Relaxed structures from a DFT study of interstitial H near the interface of amorphous HfO2 on monolayer WSe2

They can include metastable forms and reference structures, such as a clean host or a free molecule. Learned potentials proposed many of the starting structures, and made any amorphous part.

A periodic cell (H17Hf100O208Se64W32, charge -1), relaxed in HSE06+D3(BJ):
421
Lattice="13.1978 11.4296 0 -13.1978 11.4296 0 0 0 20.1295" pbc="T T T"
Se -4.539 12.113 1.55
Se -6.229 14.969 1.541
Se -2.88 3.53 1.566
Se 0.385 3.536 1.596
Se 3.645 3.521 1.619
Se -4.561 6.415 1.55
Se -1.248 6.399 1.578
Se 2.022 6.412 1.621
Se 5.282 6.405 1.585
Se -9.562 9.286 1.625
Se -6.209 9.275 1.578
Se -2.893 9.265 1.583
Se 0.389 9.263 1.611
Se 3.641 9.301 1.638
Se 6.993 9.29 1.597
Se 10.308 9.273 1.587
Se -11.188 12.104 1.63
Se -7.892 12.14 1.609
Se -1.24 12.118 1.604
Se 2.019 12.104 1.643
Se 5.311 12.141 1.638
Se 8.65 12.112 1.57
Se 11.948 12.113 1.6
Se 3.653 14.944 1.636
Se -2.88 14.962 1.551
Se 0.389 14.964 1.6
Se 6.965 14.96 1.568
Se -1.243 17.828 1.581
Se 2.022 17.831 1.619
Se 5.277 17.818 1.589
Se -4.563 17.852 1.551
Se 0.387 20.688 1.608
W -2.909 5.445 3.205
W 0.368 5.443 3.249
W 3.655 5.434 3.249
W -6.214 5.452 3.192
W -7.88 8.325 3.208
W -4.557 8.316 3.212
W -1.266 8.297 3.244
W 5.321 8.331 3.221
W 8.644 8.321 3.218
W -6.196 11.185 3.213
W -2.909 11.17 3.233
W 7.002 11.187 3.243
W 10.291 11.17 3.245
W -7.866 14.048 3.241
W -4.554 14.027 3.185
W -1.27 14.022 3.248
W 8.649 14.025 3.206
W -6.217 16.879 3.183
W -2.911 16.873 3.195
W -1.265 19.728 3.246
W -1.266 2.587 3.251
W 2.012 2.577 3.275
W 2.025 8.312 3.279
W -12.824 11.153 3.28
W -9.528 11.17 3.277
W 0.376 11.155 3.288
W 3.673 11.174 3.301
W 2.011 14.007 3.287
W 5.332 14.045 3.27
W 0.369 16.872 3.251
W 3.652 16.863 3.261
W 2.023 19.736 3.272
Se -4.566 6.4 4.84
Se 5.337 6.406 4.829
Se -6.176 14.993 4.84
Se -4.567 17.822 4.832
Se 5.337 17.843 4.833
Se 3.666 3.536 4.905
Se -2.926 3.558 4.877
Se 0.363 3.551 4.913
Se -1.288 6.392 4.896
Se 2.007 6.39 4.902
Se 0.363 9.241 4.928
Se 3.694 9.249 4.928
Se -9.502 9.252 4.904
Se -6.214 9.27 4.857
Se -2.922 9.261 4.887
Se 6.99 9.264 4.875
Se 10.281 9.258 4.895
Se -11.175 12.105 4.938
Se -7.829 12.143 4.894
Se -4.557 12.14 4.867
Se -1.286 12.124 4.915
Se 5.37 12.145 4.927
Se 8.649 12.141 4.889
Se 11.922 12.12 4.919
Se -2.939 14.989 4.861
Se 0.354 14.981 4.919
Se 3.66 14.971 4.923
Se 7.029 15.001 4.855
Se -1.292 17.818 4.893
Se 2.002 17.825 4.907
Se 0.369 20.671 4.926
Se 2.017 12.109 4.953
H -7.296 6.671 7.046
H 5.851 6.612 7.051
H 2.834 5.684 7.171
H -4.66 7.032 7.33
O -7.762 14.887 7.279
O 5.491 14.865 7.265
H 2.805 16.922 7.286
H -4.715 18.424 7.32
H 0.423 11.758 7.536
H -12.837 11.695 7.564
O 3.572 17.419 7.585
O 0.956 2.095 7.748
O 3.537 6.051 7.713
O 0.196 10.824 7.67
O -2.228 14.112 7.674
O 0.106 22.206 7.716
O -2.205 2.494 7.839
O 0.978 13.469 7.76
O -7.053 6.334 7.915
O 6.16 6.282 7.903
O -10.012 9.346 7.91
O -4.751 7.725 7.991
O 8.403 7.698 7.973
Hf -7.227 13.172 8.095
Hf 5.987 13.158 8.103
O 2.847 9.397 8.193
O -9.155 12.396 8.216
O 4.05 12.387 8.276
O -5.228 12.832 8.322
O -0.055 16.423 8.418
O -0.063 5.038 8.502
O 7.993 12.781 8.456
O 1.117 19.117 8.476
Hf -0.494 3.171 8.618
O 1.079 7.65 8.554
Hf -0.501 14.537 8.57
Hf 5.007 16.143 8.717
Hf 5.011 4.705 8.765
O -1.263 20.018 8.83
O -1.233 8.618 8.925
O 6.059 11.156 8.942
Hf 3.121 19.036 8.864
O -2.478 6.364 9.037
O -7.134 11.224 9.036
Hf -10.782 13.3 9.033
O -2.503 17.772 8.968
Hf 3.04 7.539 9.098
Hf 0.707 9.629 9.086
Hf 2.425 13.308 9.092
Hf -3.347 13.527 9.123
O 3.194 15.217 9.123
O 3.209 3.767 9.248
Hf -9.058 10.474 9.229
Hf 0.565 21.029 9.184
Hf -3.172 8.217 9.337
O -8.069 8.552 9.342
O 5.062 8.565 9.272
Hf 4.115 10.487 9.299
O -3.272 11.332 9.284
Hf -3.175 19.629 9.278
Hf 9.933 13.454 9.371
Hf -6.315 7.492 9.523
Hf 6.836 7.484 9.472
O -4.429 15.26 9.53
Hf -0.401 18.065 9.467
Hf -0.437 6.69 9.578
O -11.081 11.333 9.64
O 8.778 15.18 9.633
O -7.379 14.331 9.715
O 5.823 14.327 9.701
O 8.139 9.182 9.824
O 9.885 11.237 9.755
O 2.144 11.388 9.841
O -5.052 9.197 9.863
Hf 7.839 11.219 9.88
Hf -5.274 11.259 9.888
O -1.355 12.84 9.941
O 0.843 2.882 10.227
O 4.198 6.176 10.175
O 0.882 14.365 10.207
O -6.669 16.874 10.217
O 6.445 16.901 10.189
O 4.008 17.522 10.176
O -1.462 1.338 10.309
O -1.886 3.642 10.313
O -1.862 15.1 10.315
O 2.399 20.395 10.36
Hf -3.266 5.193 10.622
O 1.698 6.205 10.621
O 2.299 9.005 10.618
Hf -3.234 16.603 10.561
O 1.479 17.579 10.633
O -4.361 7.023 10.706
O -4.351 18.452 10.708
O -0.141 10.584 10.841
O -4.757 12.983 10.915
O -0.07 22.102 10.905
Hf 2.303 4.342 11.035
Hf -2.047 11.227 10.954
Hf -5.864 14.779 11.005
Hf 7.286 14.768 11.03
Hf 2.352 15.792 10.976
O -0.02 19.572 11.028
O 8.358 12.882 11.095
O -10.12 13.276 11.113
O 3.212 13.545 11.107
O -0.026 7.998 11.207
O -2.631 8.995 11.247
O -2.667 20.418 11.159
H -3.999 10.736 11.291
O -8.972 10.754 11.347
O -1.556 17.561 11.289
O -1.6 6.058 11.406
O 4.371 10.739 11.352
Hf 11.196 11.087 11.384
O -6.825 7.834 11.587
O 6.435 7.841 11.553
O -6.19 10.536 11.725
O 7.122 10.474 11.696
Hf -11.381 11.235 11.712
Hf -0.535 14.097 11.739
Hf -0.599 2.624 11.802
Hf 5.277 6.074 11.9
Hf 1.638 10.956 11.856
Hf 5.187 17.522 11.869
Hf 1.782 19.192 11.925
O -4.369 4.359 12.129
Hf 8.524 8.738 12.051
Hf -4.675 8.992 12.085
O -4.33 15.77 12.091
Hf 1.772 7.715 12.154
O 3.789 4.681 12.324
O -6.841 13.333 12.293
O 6.279 13.338 12.309
O 0.846 4.173 12.402
Hf -8.742 12.699 12.416
O -2.032 12.688 12.409
Hf 4.38 12.689 12.413
O 0.912 15.584 12.411
O 3.729 16.136 12.38
O 3.808 19.233 12.438
O 3.883 7.8 12.497
O 6.31 15.894 12.514
Hf 5.351 9.347 12.616
Hf -7.938 9.369 12.597
O -6.867 15.852 12.581
Hf -1.4 19.088 12.569
O 0.776 1.285 12.67
Hf -1.479 7.651 12.672
O 0.705 12.637 12.674
O 11.278 12.653 12.774
O 9.404 10.648 12.882
O 1.502 21.039 12.947
Hf 7.641 11.954 13.114
O 1.404 9.439 13.179
O -1.503 3.711 13.279
O 2.923 11.594 13.325
Hf -5.608 11.902 13.265
O -1.333 15.055 13.348
O -4.043 10.566 13.378
O -10.221 11.68 13.365
O 0.537 18.548 13.419
O -3.341 19.436 13.445
O 0.48 6.939 13.531
O -1.23 21.037 13.472
O -3.445 8.069 13.562
O -7.659 11.3 13.641
O 5.615 11.277 13.614
O -6.153 8.932 13.713
O 7.255 8.87 13.697
O -4.557 13.585 13.776
O 8.547 13.682 13.787
O -1.133 9.324 13.873
O -9.426 13.954 13.946
Hf -5.277 15.58 13.938
Hf 7.809 15.65 13.923
O 3.668 13.893 13.974
Hf -0.085 5.019 14.094
O 5.384 6.339 14.061
O -1.613 17.599 14.071
O 5.123 17.72 14.074
O -5.3 6.202 14.181
O -1.814 6.199 14.17
Hf -2.568 13.702 14.154
Hf 0.178 16.476 14.171
O -5.111 17.58 14.201
Hf -2.695 2.413 14.266
Hf 4.447 4.375 14.393
Hf -11.256 13.095 14.437
Hf 4.222 15.787 14.414
Hf 1.856 12.945 14.462
O 2.895 5.601 14.611
O -8.526 9.028 14.632
O 4.931 8.991 14.64
O 2.553 16.989 14.599
Hf 10.338 10.027 14.747
Hf 0.498 21.121 14.715
O 0.602 3.112 14.822
Hf -2.829 9.859 14.858
O 0.719 14.565 14.891
O -2.36 11.887 15.02
O 6.177 15.246 15.031
O -3.608 4.258 15.13
Hf -6.685 7.56 15.069
O 7.671 11.369 15.103
O -6.85 15.277 15.145
O -3.556 15.537 15.074
Hf -3.287 17.872 15.107
Hf -3.523 6.481 15.187
Hf 6.814 7.525 15.152
Hf 0.451 9.305 15.211
O -5.726 11.559 15.248
Hf 3.33 18.731 15.235
Hf 3.677 7.292 15.266
O 10.205 12.076 15.267
O -11.85 11.361 15.39
O 1.23 11.238 15.471
Hf 5.646 10.739 15.566
Hf -7.702 10.789 15.617
O 1.736 19.939 15.727
O 2.325 8.672 15.781
O -1.11 21.826 15.824
O -2.901 19.757 15.887
O -1.745 2.595 16.12
O -0.085 5.153 16.101
O -2.925 8.203 16.088
O -1.683 13.978 16.079
O -0.036 16.616 16.248
O -1.156 10.052 16.343
O -5.349 7.077 16.45
O 5.368 7.071 16.439
O -8.172 7.152 16.383
O 2.264 2.147 16.47
O 4.279 3.974 16.522
O 2.305 13.491 16.484
O 4.191 15.454 16.53
O 6.698 9.378 16.631
O 6.077 12.585 16.645
O -5.021 18.353 16.557
O 0.146 7.782 16.671
O -6.701 9.435 16.675
O -3.651 10.608 16.837
O 4.052 11.089 16.831
O -7.24 12.571 16.834
O -2.735 17.051 16.842
Hf 0.19 3.225 16.875
O -9.282 11.107 16.883
Hf 8.321 12.184 16.915
O 8.117 14.258 16.851
Hf 0.212 14.63 16.937
O 9.716 10.544 17.025
Hf -1.738 11.941 17.019
O -5.101 14.233 16.987
Hf 6.172 14.787 17.014
O 3.132 6.583 17.092
Hf 11.395 11.963 17.083
Hf -5.013 12.156 17.102
O 2.783 18.065 17.06
O -3.346 5.782 17.162
Hf -7.008 14.84 17.16
Hf -3.12 15.047 17.185
Hf -3.145 3.726 17.323
O -0.607 19.373 17.314
Hf -11.294 11.62 17.419
Hf 1.952 11.574 17.424
O 0.057 1.199 17.579
O 0.089 12.571 17.616
Hf 1.898 8.007 17.838
Hf -2.456 20.259 17.821
Hf -0.599 6.207 17.854
Hf -2.686 8.972 17.937
O -3.241 12.979 17.868
O 6.4 16.585 17.917
Hf 1.458 19.394 17.883
O 9.961 13.054 17.977
Hf -0.968 17.409 18.04
Hf 3.179 3.197 18.066
O -1.331 4.203 18.116
Hf 3.192 14.54 18.078
O -6.664 16.547 18.117
O -1.335 15.371 18.221
Hf 4.603 17.9 18.181
O 1.38 3.861 18.311
Hf -5.139 6.371 18.258
Hf 4.894 6.44 18.264
O 1.5 9.918 18.306
O 1.331 21.386 18.27
Hf 5.082 11.962 18.424
O 1.395 15.135 18.417
O 7.336 11.483 18.519
Hf -8.225 11.983 18.537
Hf -4.775 18.01 18.462
Hf -6.36 9.368 18.637
Hf 7.011 9.451 18.601
O 11.775 10.46 18.615
O 5.215 14.032 18.639
O -4.485 8.385 18.715
O 8.849 8.636 18.738
O -5.919 11.397 18.694
O -8.048 14.058 18.745
H -0.462 21.752 18.733
O -1.8 7.483 18.755
O -1.808 10.653 18.821
O -10.176 12.637 18.805
O 3.125 12.567 18.802
O -2.587 18.451 18.834
O 0.946 6.655 18.92
O -6.903 7.434 18.928
O -4.104 16.029 18.868
O -4.322 4.508 18.988
O 6.589 7.479 18.985
O 3.772 8.053 18.989
O 0.687 17.983 19.011
O 3.442 19.455 18.957
O 3.556 16.399 19.144
O 3.644 5.005 19.158
H 2.751 5.388 19.229
H -9.301 8.858 19.209
H 4.215 8.903 19.235
O -8.104 10.113 19.242
H -0.93 10.529 19.197
O 5.242 10.167 19.26
H -4.762 15.489 19.313
H 2.633 16.683 19.272
H 8.354 15.361 19.553
